Simulation summary

cubic Y2O3 (Ia-3), Fe on Y's site, charge -2, spin 3/2, on the Y site with 6 O at a mean 2.28 Å, about C1 symmetry, nucleus: Y with 6 O at 2.25 to 2.36 Å, 3.2 Å from the atom with the most spin, mean of 2 alike by HSE06 (remark: hardly checked against measurements for such a metal; the isotropic part lacks core polarization) -> isotropic part of the ⁸⁹Y hyperfine tensor 5.73 MHz, anisotropic ⁸⁹Y hyperfine parameter b (A∥ = a + 2b) 0.60 MHz